Calculated properties

HSE06 on r2SCAN+rVV10 geometries predicts that a free-standing (110)-cut membrane of rutile-structured TiO₂ (P42/mnm) comprising 4 cationic layers (double-sided adsorption, 1 NH₃ per side per (2×1) cell of 38 Å²) (remark: not checked against measurements; sensitive to the arrangement of H; the k-mesh can miss a band edge) has an ionisation energy (mean of both faces) of 6.54 eV, an electron affinity (mean of both faces) of 2.89 eV and a calculated band gap (counting any surface states) of 3.65 eV.

one-shot HSE06 on r2SCAN+rVV10 orbitals and geometries predicts that a freestanding (110)-oriented monoclinic HfO₂ (P21/c) thin film with a thickness of 8 cation layers (added O coverage of 3 per 38 Å² on each face, bound as peroxide) (remark: not checked against measurements; the k-mesh can miss a band edge) has an ionisation energy (mean of both faces) of 7.92 eV, an electron affinity (mean of both faces) of 2.79 eV and a calculated band gap (counting any surface states) of 5.13 eV.

one-shot HSE06 on r2SCAN+rVV10 orbitals and geometries gives a free-standing ZrO₂ slab (parent phase: cubic Fm-3m, orientation: (111), cation layers: 5) (at -3% biaxial strain, bare, held to its symmetry) (remark: this method missed its lab check; keeps its phase only while its symmetry is held; the k-mesh can miss a band edge) an ionisation energy (from the bulk band edge, mean of both faces) of 8.17 eV.

one-shot HSE06 on r2SCAN+rVV10 orbitals and geometries predicts that a slab model of the antipolar orthorhombic Pbca Hf₀.₅Zr₀.₅O₂ (100) surface (free-standing, 6 cation layers) (orientation referred to a 10.0 Å × 5.2 Å × 5.1 Å cell, cation planes alternately Hf and Zr, 2 surface O replaced 1:1 with NH per 27 Å² on each face) (remark: this method missed its lab check; sensitive to the arrangement of H; the k-mesh can miss a band edge) has an ionisation energy (from the bulk band edge, mean of both faces) of 7.06 eV.